Simulation summary

According to r²SCAN, Bi<sub>2</sub>CeLi<sub>3</sub> (space group P-3m1) (ε<sub>biax</sub> = -1.5% in the (10-10) plane) has a maximum local spin moment of 1.050 μ_B, an energy relative to the unstrained structure of 2.996 meV per atom and a mean biaxial stress (tension positive) of -1.354 GPa.
At the HSE level, CuCdMg (space group P4/nmm) shows a calculated band gap of 0.00 eV.
According to GGA-PBEsol, Zn<sub>2</sub>CdMg<sub>3</sub>S<sub>6</sub> (space group P3m1) has an average volume per atom of 21.8 A^3/atom.
According to GGA-PBEsol, Y2ZrAg3 (space group P-3m1) has an elastic tensor component C<sub>33</sub> of 132.9 GPa, an elastic tensor component C<sub>44</sub> of 17.98 GPa, an intraband plasma frequency ω<sub>p</sub> (isotropic average) of 3.903 eV, an intraband plasma frequency ω<sub>p</sub> (E ∥ ab) of 4.009 eV, a ħω_p,c of 3.681 eV and an orientationally averaged ρλ figure of merit of 11.05 10⁻¹⁶ Ω m².
According to MS0, Zn<sub>2</sub>PtBaSi (space group I4mm) has an average volume per atom of 20.5 A^3/atom.
According to DFT-LDA, BiHgCsF<sub>6</sub> (space group P312) (remark: doubtful) has a m<sub>e</sub>* of 5.56 m_0.
According to HSE, Al<sub>3</sub>B<sub>2</sub>As<sub>5</sub> (space group Imm2) (ε<sub>biax</sub> = -3% in the (100) plane) has a cell length a of 3.778 Å, a lattice parameter b of 18.13 Å, a c-axis lattice parameter of 5.274 Å, a density of 4.388 g/cm3, a mean nearest-neighbor separation of 2.176 Å and a distance from arsenic to the closest atom in its first coordination shell of 2.044 Å.
According to rVV10, N<sub>3</sub>Cl (space group Cmc2<sub>1</sub>) (pressure: 4 GPa) has an average volume per atom of 13.9 A^3/atom.